Relaxed structures from a DFT study of the aqueous cleavage of the Ge-O bond of GeF3-OSi(OH)3 (a cluster model of a silicate of Ge) by HF2⁻; 3 further explicit waters

They can include metastable forms and fragments. Learned potentials proposed many of the starting structures.

The reactants' complex (5 F, 1 Ge, 10 H, 7 O and 1 Si atoms, charge -1, singlet), relaxed in B3LYP-D4 in a continuum of water:
24
pbc="F F F"
O 0.747 1.235 0.399
Si 1.107 0.299 -0.879
O 2.594 -0.344 -0.878
O 0.963 1.144 -2.254
O 0.032 -0.986 -0.891
Ge -1.491 -1.448 -0.27
F -1.346 -2.788 0.823
F -2.548 -1.995 -1.525
F -2.352 -0.223 0.594
F 2.963 -2.266 0.849
F 0.595 0.189 2.63
O -1.415 2.937 0.102
O 1.187 -2.165 2.384
O -1.484 2.205 -2.531
H 0.691 0.816 1.338
H 2.785 -1.076 -0.233
H 0.072 1.554 -2.435
H 0.913 -1.162 2.501
H -2.138 2.581 0.641
H -0.645 2.35 0.292
H 0.414 -2.625 2.017
H 2.099 -2.23 1.585
H -1.605 2.496 -1.592
H -2.137 1.501 -2.665

The products' complex (5 F, 1 Ge, 10 H, 7 O and 1 Si atoms, charge -1, singlet), relaxed in B3LYP-D4 in a continuum of water:
24
pbc="F F F"
O 1.677 1.598 0.484
Si 0.558 1.309 1.635
O 0.05 -0.245 1.572
O 1.188 1.77 3.069
O -0.843 2.144 1.432
Ge -0.05 -1.088 -2.338
F 1.021 -1.343 -3.77
F 1.068 0.246 -1.734
F -1.056 0.152 -3.193
F -1.173 -2.41 -2.861
F 0.904 -2.293 -1.338
O -2.633 1.336 -0.563
O -1.191 -0.821 -0.756
O 1.83 -2.131 1.2
H 1.525 1.144 -0.376
H 0.747 -0.97 1.549
H 2.123 1.595 3.252
H -2.104 1.71 0.178
H -3.511 1.165 -0.189
H -0.715 -0.705 0.112
H 1.657 -2.966 1.663
H -0.821 3.111 1.507
H 1.56 -2.29 0.268
H -1.813 -0.019 -0.803

An intermediate (5 F, 1 Ge, 10 H, 7 O and 1 Si atoms, charge -1, singlet), relaxed in B3LYP-D4 in a continuum of water:
24
pbc="F F F"
O 0.229 -3.097 -0.849
Si 0.425 -1.72 0.025
O 2.021 -1.618 0.454
O -0.507 -1.853 1.37
O 0.144 -0.382 -0.811
Ge -1.203 0.195 -1.925
F -1.823 -1.521 -2.171
F -2.53 0.85 -2.988
F -0.124 0.074 -3.39
F -0.614 1.949 -1.626
F -2.368 0.4 -0.486
O 0.478 2.28 0.683
O 2.706 1.054 0.739
O -1.266 0.795 1.87
H -0.535 -3.055 -1.452
H 2.354 -2.196 1.157
H -0.768 -0.999 1.777
H 1.391 1.785 0.714
H 0.114 2.192 -0.252
H 3.173 1.187 1.579
H -0.175 1.747 1.261
H 2.543 0.082 0.676
H -1.84 0.696 1.07
H -1.826 1.154 2.576

An intermediate (5 F, 1 Ge, 10 H, 7 O and 1 Si atoms, charge -1, singlet), relaxed in B3LYP-D4 in a continuum of water:
24
pbc="F F F"
O 2.16 -0.738 1.113
Si 1.958 0.02 -0.298
O 3.055 1.225 -0.264
O 2.144 -0.918 -1.613
O 0.385 0.606 -0.357
Ge -0.789 1.015 -1.917
F -1.856 1.365 -3.327
F 0.662 1.778 -2.691
F -2.135 0.15 -1.032
F -1.223 2.559 -1.086
F -0.287 -0.6 -2.632
O 0.262 -2.491 1.725
O -2.049 -1.02 1.408
O -0.563 1.183 1.905
H 1.473 -1.416 1.381
H 3.171 1.764 -1.061
H 1.344 -1.017 -2.172
H -2.173 -0.698 0.488
H -0.602 -2.021 1.636
H 0.296 -2.79 2.646
H -2.917 -1.325 1.711
H -1.075 2.007 1.912
H -1.226 0.454 1.963
H -0.017 0.908 0.562

An intermediate (5 F, 1 Ge, 10 H, 7 O and 1 Si atoms, charge -1, singlet), relaxed in B3LYP-D4 in a continuum of water:
24
pbc="F F F"
O -0.397 -2.183 -1.79
Si -0.667 -0.961 -0.753
O -0.959 -1.604 0.725
O -1.937 -0.159 -1.383
O 0.591 0.088 -0.644
Ge 2.08 0.307 0.267
F 2.149 0.057 2.018
F 3.497 0.844 -0.642
F 1.698 2.069 0.605
F 2.659 -1.418 0.068
F -1.224 0.22 2.697
O 1.8 -3.658 -1.235
O -0.785 2.324 1.658
O -2.435 2.387 -0.514
H 0.377 -2.781 -1.626
H -1.063 -0.985 1.483
H -2.132 0.757 -1.073
H -1.025 1.148 2.246
H 2.267 -2.927 -0.779
H 2.335 -3.848 -2.021
H 0.125 2.302 1.286
H -1.388 2.4 0.876
H -2.2 3.061 -1.173
H -3.366 2.56 -0.297

An intermediate (5 F, 1 Ge, 10 H, 7 O and 1 Si atoms, charge -1, singlet), relaxed in B3LYP-D4 in a continuum of water:
24
pbc="F F F"
O -0.983 -1.644 2.577
Si -1.188 -1.165 1.02
O -0.668 -2.327 -0.002
O -2.803 -1.023 0.771
O -0.448 0.255 0.713
Ge 1.141 0.978 1.345
F 0.412 1.603 2.88
F 2.785 1.61 1.793
F 0.78 2.519 0.451
F 1.578 -0.625 2.135
F -1.007 0.528 -3.193
O -1.474 1.785 -1.21
O 2.061 0.341 -0.335
O 0.731 -1.162 -2.025
H -0.066 -1.542 2.887
H -0.168 -2.016 -0.795
H -3.301 -0.416 1.338
H -1.135 1.217 -0.461
H -0.905 2.573 -1.172
H -1.214 1.099 -2.346
H 2.92 -0.083 -0.175
H 1.549 -0.248 -0.976
H 1.277 -1.66 -2.654
H 0.126 -0.598 -2.563

An intermediate (5 F, 1 Ge, 10 H, 7 O and 1 Si atoms, charge -1, singlet), relaxed in B3LYP-D4 in a continuum of water:
24
pbc="F F F"
O 1.922 -1.073 -2.443
Si 1.021 0.059 -1.697
O -0.475 -0.167 -2.272
O 1.672 1.524 -1.989
O 1.045 -0.198 -0.042
Ge 0.581 1.126 1.439
F 1.186 -0.102 2.619
F 2.259 1.777 1.229
F 0.01 2.222 0.082
F -1.445 -1.892 2.124
F 0.211 2.356 2.71
O -2.572 0.685 -0.783
O 0.702 -2.596 0.73
O -1.128 0.37 1.541
H 2.885 -1.053 -2.336
H -1.257 0.159 -1.758
H 1.306 2.242 -1.442
H -0.124 -2.497 1.265
H -3.371 0.136 -0.845
H -2.867 1.589 -0.981
H 0.468 -3.184 -0.006
H 0.926 -1.185 0.261
H -1.667 0.541 0.731
H -1.288 -0.837 1.864
